Formula, Space group, System, Theory, Result
Co2AlSi, Fm-3m, "(1 1 0) surface, d_slab = 5.9 Å", hybrid DFT (HSE06), "near-Fermi-level density of states (DOS, window half-width ≈ 0.2 eV) 0.309 states/eV per atom; spin polarisation near the Fermi level 18.35 %; largest on-site spin moment 1.171 Bohr magnetons"
CaMgPt2Al2, P-3m1, "(10-10) surface, d_slab = 7.6 Å", MS-B86bl, "near-Fermi-level density of states (DOS, window half-width ≈ 0.2 eV) 0.433 states/eV per atom"